Calculated properties

Crystal  Case  Functional  Remark  Core-level Hf 4f binding-energy shift (relative to the perfect crystal) [eV]  Initial-state part of the Hf 4f shift (relative to the perfect crystal) [eV]  Final-state (screening) part of the Hf 4f shift (relative to the perfect crystal) [eV]
zircon-type HfSiO$_{4}$  nitrogen at the oxygen position complexed with an oxygen vacancy defect, charge +3, atom: Hf with 6 O at 2.02 to 2.31 Å and 1 N at 2.34 Å, 2.3 Å from the defect  r2SCAN ΔSCF  such values missed their lab check, which had only other elements; the frozen core may make Hf's shifts 10 to 20% too large  1.01  1.03  -0.02